CrMo4V8 [No. 12] | r²SCAN+rVV10 | density of states within about 0.4 eV of the Fermi level: 1.023 states/eV per atom
Ag3Cu(100) slab [No. 129], 7.1 Å slab | LDA | density of states within about 0.2 eV of the Fermi level: 0.298 states/eV per atom
MgMn2O6Sn [No. 146] | LDA | largest spin moment on one atom: 4.617 μB
O4TiV [No. 11] | PBEsol+U | largest spin moment on one atom: 1.009 μB